{"compound": "gallium aluminum arsenide Ga7AlAs8", "space_group": "No. 216", "system": "F(As) center, ordered alloy, 16e site, 1 Al + 3 Ga neighbours at a mean 2.45 Å", "method": "r2SCAN with HSE06 band edges", "remark": "such peaks were too low in GaN", "free-to-bound emission peak (radiative electron capture, initial q = +2) [eV]": 0.48}